Calculated properties

LuAuO2 (R-3m) by r2SCAN => calculated band gap 2.72 eV
Ca5V3O13 (P63/m) by HSE06 => calculated band gap 3.43 eV
B-type scandium sesquioxide (C2/m) by DD-RSH-CAM => calculated band gap 6.43 eV [expt.: Sc2O3 (Ia-3): band gap = 5.7 eV]
CuAuSiSe3 (Cc) by HSE06 => calculated band gap 2.33 eV
CsCu3O2 (P-3m1) by HSE06 => calculated band gap 2.89 eV
InN (indium mononitride) (Pm-3n) by HSE06 => calculated band gap 0.95 eV [expt.: InN (phase not stated): band gap = 0.7 eV (approximate, revised value)]
Nb2Mn3Ni (P63/mmc) by r2SCAN => calculated band gap 0.00 eV
RbCu2I2Br (Imm2) by DD-r2SCANH with spin-orbit coupling => calculated band gap 3.85 eV
Al2Si2O7 (Fdd2) by HSE06 => calculated band gap 7.01 eV
SnSe (stannous selenide) (R3m) by HSE06 => calculated band gap 0.31 eV [expt.: SnSe (orthorhombic distorted rocksalt): band gap = 0.9 eV]
SrTcO3 (P63/mmc) by r2SCAN => calculated band gap 1.27 eV
Zr2BeBN (R3m) by r2SCAN => calculated band gap 0.00 eV
Sn(BF4)2 (tin(II) fluoroborate) (C2) by HSE06+D3 => calculated band gap 6.78 eV
Hf(CN2)F2 (P4/mmm) by r2SCANh => calculated band gap 3.58 eV
LiLuF4 (lutetium lithium fluoride) (Pnma) by HSE06 => calculated band gap 9.79 eV [expt.: LiLuF4 (scheelite, I41/a): band gap = 11.0 eV]
CsGeBi (Pnma) by HSE06 => calculated band gap 1.96 eV